Simulation summary

With r2SCAN meta-GGA, we obtain for Mg2Ga (space group Pnma, orthorhombic) a resistivity–mean free path product along the worst axis of 28.5 ×10⁻¹⁶ Ω m².
With r2SCAN meta-GGA, we obtain for Hf2Al3 (space group Fdd2, orthorhombic) a bulk modulus K of 122 GPa.